DFT results

ZnMn$_2$S$_3$ (Cmc2$_1$, #36) by hybrid DFT (HSE06) → calculated electronic band gap 3.87 eV